Formula, Symmetry, System, Functional, Remark, Defect formation energy [eV]
cubic CaF₂, -, "Hᵢ× defect, 24-atom cell, Ca-rich", r²SCAN+D3(BJ)-ATM, -, 2.48
GeSi2C2Sn, P3m1, "neutral Si vacancy (4-fold site), 24-atom cell, from the pure elements", LDA, doubtful: it includes the strain energy of another functional's geometry, 1.45